Calculated properties

We ran ωB97X-D3(BJ) on gaseous MoF3Cl2 (name: dichlorotrifluoromolybdenum) and found that its largest angle subtended at Mo by Cl and F is 177 °, its minimum bond angle θ(F–Mo–F) is 88 ° and its largest F–Mo–F bond angle is 133 °.
When gaseous MoFCl5 (name: pentachlorofluoromolybdenum) is calculated with ωB97X-D3(BJ), the largest angle subtended at Mo by Cl and F is 180 °.
When gaseous MoF3Cl2⁻ (triplet, anion of: dichlorotrifluoromolybdenum) is calculated with ωB97X-D3(BJ), the largest angle subtended at Mo by Cl and F is 177 °, the minimum bond angle θ(F–Mo–F) is 88 ° and the largest F–Mo–F bond angle is 121 °.